Simulation summary

r2SCAN predicts that K3CaHP2O8 (space group #12) has an electrons per atom (filled shells, K 3p) of 6.0, a band centre from the valence band top (filled shells, K 3p) of -11.40 eV, an electrons per atom (filled shells, H 1s) of 0.4, a band centre from the valence band top (filled shells, H 1s) of -7.42 eV, an electrons per atom (filled shells, P 3p) of 1.1 and a band centre from the valence band top (filled shells, P 3p) of -4.54 eV.
r2SCAN gives Sc2Mg2AuHgZn2 (space group #115) a states at the Fermi level per eV per atom of its element (Sc 3d) of 0.59, a states at the Fermi level per eV per atom of its element (Au 5d) of 0.052, a states at the Fermi level per eV per atom of its element (Hg 5d) of 0.016 and a states at the Fermi level per eV per atom of its element (Zn 3d) of 0.006.
r2SCAN gives Ti2Ni2PdPtAl2 (space group #115) a volume of 13.9 Å³/atom.
r²SCAN shifted to the HSE06 gap+SOC gives KNa3Pa4O12 (space group Im-3) an onset of direct absorption at 10 per μm of 5.71 eV, a direct absorption at 589 nm of 0.00 per μm and an efficiency of an ideal solar cell 0.5 μm thick by direct absorption of 0.0 %.
r2SCAN predicts that Sc5Mn2C7 (space group #65) has a formation energy of -0.51 eV/atom.
r2SCAN predicts that SrIrSn2Ge (space group I4mm) has an electrons per atom (filled shells, Ir 5d) of 8.2, a band centre from the Fermi level (filled shells, Ir 5d) of -2.78 eV, an electrons per atom (filled shells, Sn 5s) of 1.5, a band centre from the Fermi level (filled shells, Sn 5s) of -7.25 eV, an electrons per atom (filled shells, Sn 5p) of 2.7 and a band centre from the Fermi level (filled shells, Sn 5p) of -3.16 eV.
r2SCAN gives HfTi4Ru5 (space group #123) a nearest neighbours (Ti–Ru) of 2.66 Å and a nearest neighbours (Hf–Ru) of 2.76 Å.
r²SCAN+U shifted to the HSE06 gap gives RbCeBe2Cl8 (space group R-3) an onset of direct absorption at 1 per μm of 5.62 eV, a theoretical onset above band gap of 0.81 eV, an onset of direct absorption at 10 per μm of 7.43 eV, a direct absorption at 589 nm of 0.00 per μm and an efficiency of an ideal solar cell 0.5 μm thick by direct absorption of 0.0 %.
HSE06 gives LiSO3Cl (space group #12) a theoretical least direct gap of 6.44 eV and a theoretical band gap with spin-orbit coupling of 6.44 eV.
r²SCAN+U gives NiTi3Sn2(PO4)6 (space group #146) a magnetisation of 0.050 T.
r2SCAN predicts that CaIrZnAl (space group C2/m) has a mean Bader basin volume (Ca) of 14.3 Å³, a mean Bader basin volume (Ir) of 33.1 Å³, a mean Bader basin volume (Zn) of 18.9 Å³ and a mean Bader basin volume (Al) of 12.2 Å³.
r²SCAN+SOC predicts that BaAgScTe3 (space group #11) has a valence spin splitting of 0.00 meV, a valence spin splitting coefficient α of 0.00 eV Å, a conduction spin splitting of 0.00 meV and a conduction spin splitting coefficient α of 0.00 eV Å.
r2SCAN gives Y5Ni2Si (space group #140) a nearest neighbours (Ni–Ni) of 2.67 Å, a nearest neighbours (Y–Ni) of 2.86 Å and a nearest neighbours (Y–Si) of 3.16 Å.
r²SCAN+rVV10 predicts that TlZnGaCl4 (space group #11) has a nearest neighbours (Zn–Cl) of 2.23 Å, a nearest neighbours (Ga–Cl) of 2.74 Å and a nearest neighbours (Tl–Cl) of 3.14 Å.
r²SCAN+rVV10 gives Na3Tl5I8 (space group #166) a field gradient Vzz (Na) of -0.08 ×10²¹ V/m², a field gradient's asymmetry (Na) of 0.78, a quadrupole coupling size (Na) of 0.200 MHz and a highest NQR line (Na) of 0.110 MHz.
r2SCAN predicts that Zr3TiZn8 (space group #160) has a shear modulus of 72.2 GPa, a Young's modulus of 179 GPa, a Poisson ratio of 0.24, a density of 7.24 g/cm³, a hydrostatic bulk modulus of 114 GPa and a universal anisotropy index of 0.00.
r2SCAN gives CaSc2O4 (space group #63) a quadrupole coupling size (Sc) of 16.3 MHz and a highest NQR line (Sc) of 3.33 MHz.
r2SCAN gives Ca2Ni4Ge3Sb (space group P-4m2) a theoretical band gap of 0.00 eV.
r2SCAN predicts that Fe3GaGe2 (space group #191) has an interband ε2 (3 eV) of 15 and an interband ε2 (5 eV) of 11.
r2SCAN predicts that Tm3Cu4Sn4 (space group #12) has an absorption of a small sphere in water (400 to 700 nm) of 12 μm²/μm³ and an absorption of a small sphere in water (700 to 1350 nm) of 4.8 μm²/μm³.
r²SCAN+U gives K2NiNp3O12 (space group #2) a formation energy of -2.41 eV/atom.
r²SCAN+U gives Fe10O11 (space group #2) a formation energy of -1.47 eV/atom.
r2SCAN predicts that Dy7Co4InGe12 (space group #83) has a resistivity times mean free path along worst axis of 58.8 ×10⁻¹⁶ Ω m².
r²SCAN+U predicts that Ni2Fe3Nb(PO4)6 (space group #146) has a formation energy of -2.26 eV/atom.
r²SCAN+rVV10 gives vacancy-ordered double perovskite Rb2PdCl6 (space group #225) an elastic constant (C11) of 30.3 GPa, an elastic constant (C12) of 14.6 GPa and an elastic constant (C44) of 13.9 GPa.
r2SCAN gives RhF3 (space group #15) a theoretical band gap of 0.61 eV.
r2SCAN predicts that YPd2Pt (space group #123) has a resistivity times mean free path along worst axis of 14.9 ×10⁻¹⁶ Ω m².
r2SCAN predicts that Na2PH (space group #63) has a theoretical least direct gap of 1.91 eV.
r²SCAN+rVV10 gives Ba3ScTe5 (space group #193) a colour CIELAB (L*) of 59, a colour CIELAB (a*) of -2, a colour CIELAB (b*) of -4 and a colour CIELAB (C*) of 4.
r2SCAN gives La2CoRh (space group #38) a field gradient Vzz (Co) of 1.39 ×10²¹ V/m², a field gradient's asymmetry (Co) of 0.46, a quadrupole coupling size (Co) of 14.2 MHz, a highest NQR line (Co) of 2.97 MHz, a field gradient Vzz (Rh) of -7.67 ×10²¹ V/m² and a field gradient's asymmetry (Rh) of 0.80.
r²SCAN+U gives NaCeP4O12 (space group #14) a formation energy of -2.75 eV/atom.
HSE06 predicts that Sr2Mn(OH)6 (space group P21/c) has a theoretical band gap of 3.84 eV.